First-principles data

LDA predicts that VMoNbC₃ (No. 44) has a density of states within about 0.2 eV of the Fermi level of 0.546 states/eV per atom.
rVV10 predicts that CuGeAsTe (No. 160) has a density of states within about 0.2 eV of the Fermi level of 0.298 states/eV per atom and a mean Fermi velocity of 4.513 10⁵ m/s.
r2SCAN gives Sc₃Pt₂Ga (No. 123) a density of states within about 0.2 eV of the Fermi level of 0.480 states/eV per atom, a Drude plasma energy (mean over directions) of 4.840 eV, a Drude plasma energy (in the basal plane) of 5.389 eV, a Drude plasma energy (along c) of 3.490 eV, a resistivity times mean free path, ρλ (mean over directions) of 13.39 10⁻¹⁶ Ω m² and a resistivity times mean free path, ρλ (in the basal plane) of 10.91 10⁻¹⁶ Ω m².
r2SCAN predicts that VCr₂ (No. 227) has a density of states within about 0.2 eV of the Fermi level of 1.208 states/eV per atom.